DFT results

## C2H4/H:4H-SiC(0001), with each top-layer Si bonded to a single H, coverage 1.02 per nm², intact
r²SCAN+rVV10 results
net Bader charge on the adsorbate: 0.00 e
vacuum level shift on adsorption: -0.01 eV

## CHCH2CH2C on Ir(111)
rev-vdW-DF2 results
net Bader charge on the adsorbate: -0.38 e
work function change on adsorption (one adsorbate per 1.03 nm²): -0.78 eV
highest harmonic wavenumber of the adsorbate: 2985 cm-1

## ZnMe2 adsorbed on hydroxylated anatase TiO2(001), with 4.7 terminal OH per nm², coverage 0.78 per nm², intact
r²SCAN+rVV10 results
remark: the real surface's reconstruction is left out
net Bader charge on the adsorbate: 0.02 e
vacuum level shift on adsorption: 0.27 eV

## NH3 on Ru(0001) with 9.8 preadsorbed CH per nm², 1.02 nm² cell
rev-vdW-DF2 results
net Bader charge on the adsorbate: 0.15 e
work function change on adsorption: -0.50 eV
highest harmonic wavenumber of the adsorbate: 3453 cm-1